Computed values

r2SCAN molecular dynamics gives the recoil ejection of Br from the surface of initially clean asymmetric-dimer Si(100)-p(2×2) with Br added to a coverage of 13.5 × 10¹⁴ atoms/cm² (kick along the outward normal to the Br atom, which has 1 Br-Si bond to the surface and is outermost, 1.18 nm² cell at 0 K, one trajectory after a recoil of 5.369 eV) a net upward shift of the bromine atom 15.6 fs into the trajectory of 0.54 Å, a net upward shift of the bromine atom 33.2 fs into the trajectory of 1.07 Å, a net upward shift of the bromine atom 50.58 fs into the trajectory of 1.51 Å, a net upward shift of the bromine atom 78.3 fs into the trajectory of 2.06 Å, a net upward shift of the bromine atom 110.1 fs into the trajectory of 2.52 Å and a net upward shift of the bromine atom 157.79 fs into the trajectory of 3.02 Å.